Calculated properties

Within r2SCAN, Cu-doped Σ5 (310)[001] symmetric tilt grain boundary of bcc Ta (A = 1.04 nm² per solute) (remark: not checked against measurements; the host has moments that may be an artifact; the cut leaves faces that lie above the crystal's plain ones) is found to have a free-surface segregation energy from a substitutional site in bulk Ta (negative if bound) (solute at its most stable site on either fracture surface) of -1.32 eV.